in-plane Cl diffusion in the Σ5 (310)/[001] symmetric tilt GB of BCC Mo / RPBE (remark: the same calculation in r2SCAN missed its lab check) / energy of the substitutional Cl above the most stable state of Cl there: 0.00 eV / energy of the Cl interstitial or interstitialcy above the most stable state of Cl there: 0.20 eV